First-principles data

At the PBE0 level, Cu₂AlInSeSTe₂ (space group P1, #1) shows a calculated band gap Eg of 2.01 eV.